Computed values

formula, space group, system, theory, remark, result
AuCuSn, I4/mmm, -, LAK, -, DOS near EF (about ±0.4 eV) 0.285 states/eV per atom
InGaNAs, Pmm2, -, DFT (PBE), -, DOS near EF (about ±0.4 eV) 0.220 states/eV per atom
Mg3Sb2P4, P-43m, -, rVV10, -, DOS near EF (about ±0.4 eV) 0.245 states/eV per atom
ZnPb4, Ccce, -, LAK, doubtful, DOS near EF (about ±0.4 eV) 0.411 states/eV per atom
Fe4MnPtPd2, Pmmm, superlattice with a 2 + 2 repeat, DFT (PBE), -, DOS near EF (about ±0.4 eV) 1.055 states/eV per atom; spin polarization P close to the Fermi level -31.61 %; max. atomic spin moment ms 3.039 Bohr magnetons
HfZrC2, P-6m2, -, DFT (PBEsol), -, DOS near EF (about ±0.4 eV) 0.169 states/eV per atom
Pd2SnGe, Pmn21, -, WC, -, DOS near EF (about ±0.4 eV) 0.279 states/eV per atom
GeSiCSn, P3m1, -, PW91, -, DOS near EF (about ±0.4 eV) 0.076 states/eV per atom
TaWMo2As2P2, Pm, superlattice with a 1 + 1 repeat, DFT (PBEsol), -, DOS near EF (about ±0.4 eV) 0.474 states/eV per atom
Mo4NiPtAg2, Pmm2, superlattice with a 1 + 1 repeat, DFT (PBEsol), -, DOS near EF (about ±0.4 eV) 0.778 states/eV per atom
palladium bromide, R-3m, -, r2SCAN+rVV10, doubtful, DOS near EF (about ±0.4 eV) 1.361 states/eV per atom
ScNb, P-6m2, superlattice with a 1 + 1 repeat, DFT-LDA, -, DOS near EF (about ±0.4 eV) 1.280 states/eV per atom
ZrClF, P6_3/mmc, -, SCAN, -, DOS near EF (about ±0.4 eV) 0.804 states/eV per atom
TaNbSi2C4, P3m1, superlattice with a 2 + 2 repeat, WC, -, DOS near EF (about ±0.4 eV) 0.374 states/eV per atom
Fe2MnCoPd2Ni2, Pmmm, 1 + 1 superlattice, DFT (PBEsol), -, DOS near EF (about ±0.4 eV) 0.999 states/eV per atom; spin polarization P close to the Fermi level -22.77 %; max. atomic spin moment ms 3.069 Bohr magnetons
ZrWSn2Se4S4, C2/m, superlattice with a 1 + 1 repeat, DFT (PBEsol), -, DOS near EF (about ±0.4 eV) 0.441 states/eV per atom
Cu3Ga, P6_3/mmc, -, DFT (PBEsol), -, DOS near EF (about ±0.4 eV) 0.315 states/eV per atom
NbSSe, R3m, -, PBE+D3(BJ), -, DOS near EF (about ±0.4 eV) 0.693 states/eV per atom
Sn4S4Se3Te, P3m1, -, revPBE+D3(BJ), -, DOS near EF (about ±0.4 eV) 0.150 states/eV per atom
TiVMo2N4, P-6m2, superlattice with a 1 + 1 repeat, revTPSS, -, DOS near EF (about ±0.4 eV) 0.309 states/eV per atom
Ga3AlN2Sb2, Cm, -, DFT-LDA, -, DOS near EF (about ±0.4 eV) 0.216 states/eV per atom
Pt2GeSi, Pmn2_1, -, DFT (PBEsol), -, DOS near EF (about ±0.4 eV) 0.268 states/eV per atom
Hf2Zr2NbVN6, P3m1, superlattice with a 1 + 1 repeat, DFT (PBE), not the ground state, DOS near EF (about ±0.4 eV) 0.456 states/eV per atom; spin polarization P close to the Fermi level 11.86 %; max. atomic spin moment ms 0.321 Bohr magnetons
In2AlGaN2As2, Pmm2, 2 + 2 superlattice, BLYP, -, DOS near EF (about ±0.4 eV) 0.242 states/eV per atom